Simulation summary

compound	symmetry	case	functional	remark	result
a single Ta adatom on bare TaC(100)	-	-	transition-state theory on r2SCAN+rVV10	this method missed its lab check on barriers	rate per path of hopping in the easiest direction (25 °C) 8.1e+06 s⁻¹; rate per path of hopping in the easiest direction (100 °C) 8.7e+07 s⁻¹; rate per path of hopping in the easiest direction (250 °C) 1.3e+09 s⁻¹; rate per path of hopping in the easiest direction (400 °C) 6e+09 s⁻¹
NH$_{2}$* + O* → NH* + OH* step on the (111) surface of Al$_{3}$Sc with mixed Al/Sc termination	-	-	harmonic transition-state theory on optB88-vdW//rev-vdW-DF2	the same calculation in rev-vdW-DF2 missed its lab check on barriers	log10 of the forward rate constant in s⁻¹ (200 °C, per site at unit coverages) 2.6; log10 of the forward rate constant in s⁻¹ (300 °C, per site at unit coverages) 4.4; log10 of the forward rate constant in s⁻¹ (400 °C, per site at unit coverages) 5.7; log10 of the backward rate constant in s⁻¹ (300 °C, per site at unit coverages) 8.9
CF$_{2}$NO + F⁻ channel of DEA to gaseous CF$_{3}$NO	-	parent molecule: trifluoronitrosomethane	B2GP-PLYP-D3(BJ)//ωB97X-D3(BJ)	not checked against measurements	thermochemical threshold energy at 0 K 0.86 eV
hexagonal La$_{2}$O$_{3}$	P-3m1	Sn$_\text{La}$ center, charge +1, on the O site with 4 La at 2.37 to 2.45 Å, atom: O with 4 La at 2.30 to 2.56 Å and 3 O at 2.84 to 2.87 Å, part of the defect	HSE06 ΔSCF on r2SCAN geometries	such values missed their lab check	core-level O 1s binding-energy shift (relative to the mean over O's sites in the perfect crystal) -0.01 eV
one Pd atom on free-standing monolayer graphene with a single C vacancy at 4% biaxial stretching	-	-	r2SCAN+rVV10	not checked against measurements; the saddle is unconfirmed; leaving the opening costs more	barrier to pass through the sheet from where it lands 1.73 eV
gas-phase dissociative electron attachment e⁻ + InCl2(dmae) → InCl2 + dmae⁻	-	dmae: 2-dimethylaminoethoxo	ωB97M-V//ωB97X-D3(BJ)	not checked against measurements	thermochemical threshold energy at 0 K 2.29 eV
the reaction Ru(PF3)5* → Ru(PF3)4* + PF3* on Ru(0001) precovered with 7.5 O per nm²	-	1.59 nm² cell	optB88-vdW//rev-vdW-DF2	the same calculation in rev-vdW-DF2 missed its lab check on clean surfaces' barriers; the clean surface's cell may differ in width; the clean surface's value is doubtful	energy of the transition state less that on the clean surface, both relative to the gas 0.17 eV
hydrogenated amorphous silicon carbide (SiC:H) with 42% H (modelled as Si40C44H60)	-	reaction Si-CH3 + H2 → Si-H + CH4 of one molecule with one Si-CH3 bond, at one 1.88 Å bond picked as typical, with the attacked Si bonded to 4 C, and the leaving C to 3 H and 1 Si at angles of 109°, 112° and 113° to the bond	r2SCAN+rVV10	this method missed its lab check on reaction energies; the glass is a bond-switching model	reaction energy (from the free gas and the empty glass, with the by-product removed to the gas, negative if favourable) -0.11 eV
Ir	Fm-3m	S$_\text{Ir}$ center	r2SCAN + defect scattering theory	-	residual resistivity in the dilute limit 4.94 μΩ cm per at.%
CuAl$_{2}$	I4/mcm	V$_\text{Cu}$ center	RPBE + dilute-defect thermodynamics	not checked against measurements	effective formation energy at low temperature (stoichiometric crystal) 0.84 eV
amorphous In-Ga-Zn oxide (In:Ga:Zn = 2:1:1)	-	In atom (bonded to 6 O at 2.09 to 2.29 Å), defect-free, quenched sample 3	r2SCAN with semicore states	such values missed their lab check, which had only other elements; a learned potential made the glass	quadrupole coupling C_Q of ¹¹⁵In -102 MHz
InGaZnO$_{4}$ (amorphous)	-	In atom (neighbours O at 2.10, 2.12, 2.16, 2.19, 2.22 and 2.39 Å; nearest metal In at 3.21 Å), defect-free, melt-quenched sample 2	HSE06 ΔSCF on r2SCAN geometries	not checked against measurements; a learned potential made the glass	core-level In 3d binding-energy shift (relative to its element's mean in the defect-free film) -0.10 eV
a C dangling bond (backed by three Si) near the interface of SiO2 on the polar faces of 4H-SiC	-	0.8 Å into the 4H-SiC from interface 2, the C face, (000-1), of 4H-SiC against SiO2, total charge 0, reaction: C-H → bare C + H in a nearby bond	r2SCAN + harmonic transition-state theory	one path at one site in one model; only H's modes are counted; no tunnelling; the same calculation in HSE06 missed its lab check	kinetic isotope effect on the forward rate, hydrogen over deuterium (at 125 °C) 3.4; kinetic isotope effect on the forward rate, hydrogen over deuterium (at 400 °C) 2.2; kinetic isotope effect on the reverse rate, hydrogen over deuterium (at 125 °C) 3.1; kinetic isotope effect on the reverse rate, hydrogen over deuterium (at 400 °C) 2.1
zinc-blende GaAs	F-43m	N on As's site next to Si on Ga's site, charge -1	DFT-r2SCAN	-	Bader charge of As (mean over 2 atoms 4.2 Å from the defect's centre) -0.67 e; Bader charge of As (mean over 2 atoms 4.4 Å from the defect's centre) -0.67 e; Bader charge of Ga (mean over 2 atoms 4.8 Å from the defect's centre) 0.66 e; Bader charge of Ga (one atom 4.9 Å from the defect's centre) 0.64 e
Ge(100)-2×1 with the dangling bond of every dimer atom saturated by one Br	-	etch step (*Ge)2(*GeBr)GeBr + Br2(g) → (*Ge)2GeBr2 + *GeBr2 (Br2 breaking the Ge-Ge dimer bond), lateral cell size: 1.28 nm²	HSE06-D3(BJ)//r2SCAN+rVV10	not checked against measurements	adsorption energy before reaction (negative if bound) -0.30 eV; reaction energy (from the separated reactants to the product) -0.55 eV
Ta at the Mo(110)/Ru(0001) coincidence interface	-	1.05 nm² of interface per solute atom, supercell with 15:16 surface cells, rotation angle 24.7°, in-plane strains in Ru of 3% and 0.9%	DFT-r2SCAN	not checked against measurements; an idealized interface, with no sites tried inside the Ru	free-surface segregation energy from a substitutional site in bulk Mo (negative if bound) (solute on the Ru fracture surface) 0.87 eV